First-principles data

A surface Ir atom (bonded to 9 Ir, and to Cl and W of the adsorbate; 0.1 Å above the adsorbate-free surface's top heavy atom; one of 2 alike) beside intact adsorbed WCl5 on bare (111)-oriented iridium surface (coverage 0.98 per nm²) was studied in RPBE ΔSCF on r²SCAN+rVV10 geometries (remark: its lab check passed, but had no case like this), where its Ir 4f7/2 binding energy (referenced to the Fermi level, calibrated to one measured line) equals 60.62 eV and its Ir 4f7/2 BE shift from the substrate signal equals -0.19 eV.